Computed values

Within MACE-MPA-0+D3(BJ) (machine-learned potential), Ba2BiNbO6 (C2/m) (+0.8% uniaxial strain along [001]) is found to have a V/N of 16.2 Å^3/atom.
Within BEEF-vdW, Hf2 S4 Se6 Sn3 (P3m1) is found to have a V/N of 27.3 Å^3/atom.